DFT results

| formula | symmetry | case | functional | remark | net spin moment of the cell [μB] | largest spin moment on one atom [μB] |
|---|---|---|---|---|---|---|
| Zn2Si2P3As | C2, monoclinic | As-site Ge, 1 in every 4 substituted | GGA-PBEsol | doubtful | 0.222 | 0.028 |
| Ca4SmB3O10 | Cm, monoclinic | neutral O monovacancy (site 6 of 6), supercell size: 36 atoms | GGA-PBEsol | - | 10 | 5.037 |